We ran AM05 on CsSn4Bi3 (P4/mmm) and found that its volume is 37.2 Å³ per atom.

When trigonal Al3GaIn2Sb6 (P31m) is calculated with evGW0@PBEsol, the theoretical band gap is 0.98 eV.

We ran GGA-PBEsol on BaMgIn3 (I4mm) and found that its resistivity times mean free path, ρλ (along c) is 36.08 10⁻¹⁶ Ω m², its Poisson's ratio (Hill average) is 0.284, its longitudinal speed of sound in a polycrystal is 3.275 km/s, its transverse speed of sound in a polycrystal is 1.798 km/s and its elastic Debye temperature is 195.1 K.

We ran rVV10 on monoclinic Cl3Cu (C2/m) (remark: not the ground state) and found that its volume is 22.2 Å³ per atom.

When orthorhombic ordered Mg0.4Cd0.6S0.8Se0.2 (Imm2) (-0.75% isotropic strain within the (001) plane) is calculated with r²SCAN (remark: without LO-TO splitting), the highest zone-center phonon is 377 cm⁻¹.

We ran SevenNet-l3i5 (machine-learned potential) on hexagonal FHLa2Se2 (P-6m2) and found that its bulk modulus is 74 GPa.

When tetragonal FeP2RhSr (I-4m2) is calculated with HSE, the lowest optical phonon at the zone centre (negative if imaginary) is 104.7 cm⁻¹.

We ran HSE on SrN6 (Fddd) (at 2.5 GPa) and found that its theoretical smallest direct gap is 5.092 eV.